DFT results

formula, symmetry, theory, bulk modulus [GPa], experiment
α-NiS, P63/mmc, MACE-MPA-0 (machine-learned potential), 135, "bulk modulus 156 GPa (NiAs type, isothermal, powder XRD)"